First-principles data

According to GGA-PBE, Cd2SSe (11-20) [P3m1, trigonal] (6.3 Å film) has an IP of 5.92 eV.

According to rVV10, Hf3Ge2 [P4/mbm, tetragonal] (remark: doubtful: it includes the strain energy of another functional's geometry) has a formation energy from the elements of -0.55 eV per atom.

At the SevenNet-l3i5 (machine-learned potential) level, Pt2Pd3 (010) [Immm, orthorhombic] (7.9 Å film) shows a γ_surf of 1.37 J m-2.

According to PBEsol+D3, BiGaO3 (11-20) [R3c, rhombohedral] (11.0 Å film) (remark: doubtful: it includes the strain energy of another functional's geometry) has a γ_surf of 1.47 J m-2.

At the vdW-DF-cx level, a 2D sheet of W2Se3Te [C2/m, monoclinic] (1 layer) shows an effective mass of electrons of 0.45 m_e.

According to GGA-PBE, a neutral oxygen self-interstitial in Cu2OSe [P-4m2, tetragonal] (32-atom cell) has a mean density of states in a window of roughly ±0.4 eV centred on EF of 0.405 states/eV per atom.

According to GGA-PBE, MnCoPd2 (110) [Pmmm, orthorhombic] (8.9 Å film) has a total magnetic moment per atom of 1.62 μB per atom.

According to r²SCAN, InGa2P2As (010) [Cm, monoclinic] (8.0 Å film) has a computed bandgap energy of 1.51 eV.